At the RPBE on rescaled r2SCAN geometries level, one additional Cl atom incorporated in an amorphous Ta<sub>50</sub>C<sub>25</sub>N<sub>25</sub> matrix (in one cell, at the highest saddle of the easiest endless path, with nearby atoms Ta 2.29, Ta 2.32, C 2.40, Ta 2.41, C 2.54, C 2.59, N 2.59, C 2.62 Å away, without zero-point energy) (remark: not checked against measurements; for H in metallic glasses such barriers are mostly above the measured ones; a learned potential made the glass) shows a permeation activation energy (per atom, referenced to gas-phase Cl<sub>2</sub>) of 4.57 eV. According to PBEsol ΔSCF on r2SCAN geometries, a S-on-N substitution adjacent to a Ca-on-Ga substitution in wurtzite GaN (space group No. 186) (charge 0, atom: S with 3 Ga at 2.23 Å and 1 Ca at 2.53 Å, part of the defect) (remark: such values missed their lab check, which had only other elements) has a ΔE<sub>B</sub>(S 2p) relative to S_N (q = +1) of -0.75 eV. At the HSE06-D3(BJ)//r2SCAN+rVV10 with a ωB97M-V cluster correction level, the etch step (*O)3Si(NH2) + H2O(g) → (*O)2Si(NH2)(OH) + *OH (H2O breaking the Si-O back bond) on (101) face of α-cristobalite SiO<sub>2</sub> carrying 4.9 NH<sub>2</sub> per nm² (1.63 nm² cell) (remark: not checked against measurements; the surface is metastable, as it has a lower form) shows an initial-state adsorption energy E<sub>ad</sub> (negative for binding) of -0.48 eV and an E(product) − E(separated reactants) of -0.02 eV. According to DFT-PBEsol, an ordered alloy with S on 1 of 16 Mo sites in Mo (space group Im-3m) (neutral Mo15S cell of symmetry P4mm, in tension along [100], other stresses relaxed) (remark: the cell distorts with no load, and only one orientation of that was followed) has a σ<sub>true</sub> (tension, ε = 1%) of 3.03 GPa, a σ<sub>true</sub> (tension, ε = 2.5%) of 7.30 GPa, a σ<sub>true</sub> (tension, ε = 5%) of 13.6 GPa, a σ<sub>true</sub> (tension, ε = 7.5%) of 18.4 GPa, a σ<sub>true</sub> (tension, ε = 10%) of 21.2 GPa and a σ<sub>true</sub> (tension, ε = 12.5%) of 21.7 GPa. At the rev-vdW-DF2 with HSE06 band edges level, Pt on B's site in Al7BN8 (space group Cm) (an ordered alloy, with the pure elements as reservoirs) (remark: not converged with the cell's size; not checked against measurements) shows an E<sub>form</sub> (E<sub>F</sub> at midgap) of 4.50 eV and a most stable charge state with the Fermi level at midgap of -1 e. At the TASK on r2SCAN geometries level, heavily doped AlP (F-43m) with 3.12% substitution of Al by Mg ([Mg] = 7.6×10²⁰ cm⁻³) (periodic array of neutral dopants, at the undoped r2SCAN lattice, no spin-orbit coupling) (remark: not checked against measurements) shows a number of delocalised holes introduced per dopant of 1. At the rev-vdW-DF2 level, the band of the antisymmetric C-H stretch of CH2 bonded to C and O (3 modes per cell) at the reacting site after the step O-H* + Si(OEt)4 → O-Si(OEt)3* + EtOH on a-InGaZnO<sub>4</sub> terminated by OH at an areal density of 6.9 nm⁻² (1.2 nm² cell) (remark: one small patch, and a learned potential made the glass; the product may have lower forms) shows a mean bond length ⟨r⟩ of the stretching bonds of 1.104 Å. According to r2SCAN+rVV10//rev-vdW-DF2, the reaction Al(Me-amd)(C2H5)2* → Al(Me-amd)(C2H5)* + C2H5* on Al-terminated NiAl(100) (Me-amd: N,N'-dimethylacetamidinate) (remark: the same calculation in rev-vdW-DF2 missed its lab check) has a TS energy vs. gas-phase reactant of -2.98 eV. At the r2SCAN ΔSCF on r2SCAN+rVV10 geometries level, a surface N atom (bonded to 2 Si, and to C and Mg of the adsorbate; 0.5 Å below the adsorbate-free surface's top heavy atom) beside reacted MgCp2 (split into C5H5Mg (on N and Si) and C5H5 (on Si)) on clean β-Si<sub>3</sub>N<sub>4</sub>(0001) slab (coverage 0.67 per nm²) (remark: its lab check passed, but had no case like this; the surface is metastable, as it has a lower form; other products may be lower) shows a N 1s binding energy (referenced to the vacuum level of the adsorbate-free surface, calibrated to one measured line) of 403.54 eV, a N 1s BE shift from the substrate signal of 0.90 eV, an initial-state contribution to the N 1s core-level shift relative to the substrate peak of 0.78 eV and a relaxation contribution to the N 1s chemical shift with respect to the substrate peak of 0.12 eV. At the hybrid DFT (HSE06) level, a W-on-Hf substitution adjacent to an Al-on-Hf substitution in monoclinic HfO<sub>2</sub> (space group No. 14) (charge 0, spin 1/2, about C1 symmetry, nucleus: W with 7 O at 1.93 to 2.20 Å, part of the defect and with the most spin) (remark: transition-metal guests' couplings missed their lab check; much of the isotropic part may be the PAW potential's error; the PAW potential made test molecules' isotropic parts too large; the orbital term is left out, and may be large; the isotropic part lacks core polarization; in a test radical the isotropic part was over 25% off the all-electron value) shows a principal ¹⁸³W hyperfine coupling constant (smallest in magnitude) of -104 MHz, a principal ¹⁸³W hyperfine coupling constant (second largest in magnitude) of -199 MHz and a ¹⁸³W principal hyperfine coupling constant of largest magnitude of -229 MHz. At the rev-vdW-DF2 level, solid Ga2(C5H9O2)2(C4H9)4 (C5H9O2 has SMILES [O-]CC1CCCO1, C4H9 has SMILES [CH2-]C(C)C) (molecular crystal, space group P-1, 1 formula unit per primitive cell, hypothetical packing copied from the Al analogue) shows an average Ga–O bond length of 2.203 Å, an average Ga–C bond length of 1.987 Å, a min. intermol. H-H dist. of 2.10 Å, a min. intermol. C-H dist. of 2.92 Å and a min. intermol. O-H dist. of 2.83 Å. According to PBEsol on HSE06 geometries, an Au-on-Mg substitution in MgO (space group No. 225) (charge 0, spin 1/2, about D4h symmetry, nucleus: Mg with 6 O at 2.04 to 2.11 Å, 4.24 Å from the atom with the most spin, mean of 4 alike) has a C<sub>Q</sub>(²⁵Mg) of -1.20 MHz and an integrated spin magnetization in the atom's Voronoi volume of 0.008 electrons. At the PBEsol on r2SCAN+rVV10 geometries level, a substrate-free Hf<sub>0.5</sub>Zr<sub>0.5</sub>O<sub>2</sub> film with a thickness of 6 cation layers, cut parallel to the (111) plane of the polar Pca21 crystal (polar axis c, Hf and Zr in alternate planes, 1×2 cell, with 2 × (OH⁻ added on the positive face and H⁺ added on the negative face), doped with 2 La for Hf and 1 O vacancy per 91 Å² cell, dopants in the middle layers) (remark: not checked against measurements; sensitive to the arrangement of H; its sign can depend on which middle layer the dopants took) shows a change in the vacuum level difference across the slab relative to the undoped slab (positively polarised face minus negatively polarised face) of 0.01 eV. According to r2SCAN+rVV10, a shorted capacitor of polar (Pca21) Hf0.5Zr0.5O2 (001) between Si-ended CoSi2(001) electrodes (8 cation planes thick, ordered alloy, fluorite-type CoSi2 strained to fit the film, abrupt single-domain model, polarization counted from cubic fluorite, with 1/2 F added for each outermost cation at its top interface, polarized away from the top interface, planes counted from the interface that the polarization points away from) (remark: not checked against measurements; the electrode is strained by up to 5.1%; an electrode reconstructed) has a plane-resolved DOS at E = E<sub>F</sub> in cation plane no. 1 of 0.016 per eV per cation, a plane-resolved DOS at E = E<sub>F</sub> in cation plane no. 2 of 0.00063 per eV per cation, a plane-resolved DOS at E = E<sub>F</sub> in cation plane no. 3 of 4.7e-05 per eV per cation, a plane-resolved DOS at E = E<sub>F</sub> in cation plane no. 4 of 5.7e-06 per eV per cation, a plane-resolved DOS at E = E<sub>F</sub> in cation plane no. 5 of 3e-05 per eV per cation and a plane-resolved DOS at E = E<sub>F</sub> in cation plane no. 6 of 0.00042 per eV per cation. At the PBEsol on HSE06 geometries level, a S-on-N substitution adjacent to a C-on-B substitution in BN (space group No. 216) (charge +1, spin 1/2, about C3v symmetry, nucleus: N with 4 B at 1.53 to 1.58 Å, 4.39 Å from the atom with the most spin, mean of 3 alike) shows a ¹⁴N isotropic hyperfine coupling constant of 2.93 MHz, a ¹⁴N anisotropic hyperfine constant b (A∥ = a + 2b) of 0.39 MHz and an integrated spin magnetization in the atom's Voronoi volume of 0.009 electrons. According to DD-r2SCAN, Au on Ga's site in β-Ga2O3 (space group C2/m) (on the Ga site with 6 O neighbours at a mean 2.00 Å, net spin 1 μB at charge +1 and 0 μB at charge 0) (remark: such values missed their lab check) has a vertical photoluminescence energy for electron capture at charge +1 of 1.66 eV and a vertical defect-to-conduction-band transition energy, initial charge 0 of 4.10 eV. According to PBE0-D3(BJ)/SMD//B3LYP-D4, the GeH<sub>2</sub>(GeH<sub>3</sub>)-GeH<sub>3</sub> + HO<sub>2</sub>⁻ reaction (aqueous Ge-Ge oxidation, cluster model of Ge) (no further explicit waters, etchant at 1 mol/L, one-step oxidation) (remark: this method missed its lab check; the change with temperature is unreliable; with so few waters the barrier may be far off; ωB97M-V's barriers for Ge and SiGe are far above those from measured etch rates) has a log₁₀(k<sub>TST</sub>/s⁻¹) per bond (80 °C, [etchant] = 1 M) of 1.0. According to r2SCAN + T-matrix and Boltzmann transport, a P-on-O substitution in bixbyite In<sub>2</sub>O<sub>3</sub> (charge +3, P relaxed off the site, like an interstitial beside a vacancy, no free-carrier scattering, 1e20 defects/cm³) (remark: this method missed its lab check on dopants that give free carriers; the defect's scattering is probably a little low) has a lattice thermal conductivity at room temperature with defect scattering from force-constant changes only of 7.54 W/m·K. According to G0W0@ωB97X-D3(BJ)//ωB97X-D3(BJ), gaseous TaCl2Br2 (name: dibromodichlorotantalum) (remark: not checked against measurements) has a negative of the energy of occupied level 13 relative to vacuum, counted from the highest, degenerate levels grouped of 24.2 eV and a negative of the energy of occupied level 14 relative to vacuum, counted from the highest, degenerate levels grouped of 25.1 eV. At the LC-ωPBE-D3(BJ)/SMD//B3LYP-D4 level, Si-O bond breaking by H<sub>3</sub>PO<sub>4</sub>(aq) plus H<sub>3</sub>O⁺(aq) in SiO<sub>2</sub> modeled as a Si(OSiH<sub>3</sub>)<sub>2</sub>(OH)-OSiH<sub>3</sub> cluster (3 further explicit waters, etchant at 1 mol/L, its parts already together, associative path) (remark: this method missed its lab check) shows a complexation free energy at 25 °C (reactant complex minus separated reactants) of 31.5 kJ/mol, a Gibbs free energy of the first transition state (Si-O bond formation) relative to the separated reactants at 25 °C of 60.9 kJ/mol, a Gibbs free energy of the first intermediate (adduct) relative to the separated reactants at 25 °C of 52.2 kJ/mol, a Gibbs free energy of the second transition state (H transfer) relative to the separated reactants at 25 °C of 74.0 kJ/mol, a Gibbs free energy of the second intermediate (adduct) relative to the separated reactants at 25 °C of 70.8 kJ/mol and a G<sub>rel</sub> of the 3rd intermediate (adduct, T = 25 °C, zero at isolated reactants) of 66.0 kJ/mol. According to DD-RSH-CAM, an In-on-Mo substitution in 3R-MoS<sub>2</sub> (remark: a charge may not be stable; this method missed its lab check) has a (2−/3−) CTL below the CBM of 0.05 eV. At the r2SCAN+rVV10 level, the band of the Si-H stretch of SiH bonded to three Si (3 modes per cell) at the reacting site after the step Si-H* + Hf(OMe)4 → Si-Hf(OMe)3* + MeOH on dimerized Si(100) slab (2×1 reconstruction, one terminal H per dimer atom) (1.2 nm² cell) (remark: the product may have lower forms) shows an intensity-weighted mean harmonic frequency of 2133 cm⁻¹, an anharmonic wavenumber ν̃_anh (Morse approximation) of 2052 cm⁻¹ and a ν̃_harm with H replaced by ²H of 1534 cm⁻¹. According to HSE06 on r2SCAN+rVV10 geometries, w-Al<sub>0.75</sub>Sc<sub>0.25</sub>N with 6.25% Si and 2.08% compensating vacancies on the cation sublattice ((0001) film at +3% biaxial strain, one quasi-random Al32Sc12Si3N48 cell, uniform polarization reversal through the layered hexagonal structure) (remark: not checked against measurements) has a polarisation switching barrier of 121.7 meV per formula unit. According to HSE06 on r2SCAN geometries, an O atom (bonded to 1 In and 3 Zn; 3.10 Å from the defect) at an O vacancy (charge +2; the missing O was bonded to 2 In and 2 Zn; nearest metals In at 2.2 Å, Zn at 2.5 Å, Zn at 2.5 Å, Zn at 2.9 Å and Zn at 3.2 Å) in amorphous indium gallium zinc oxide with an atomic ratio of In:Ga:Zn = 5:1:6 (remark: such values missed their lab check; a learned potential made the glass; includes a lasting rearrangement of the glass) has a C_Q (e²qQ/h) of ¹⁷O of -2.19 MHz.